DFT results

Within PBEsol, orthorhombic uranous-uranic oxide [#65] (started as Cmmm) is found to have a highest spin moment of any atom of 0.598 Bohr magnetons.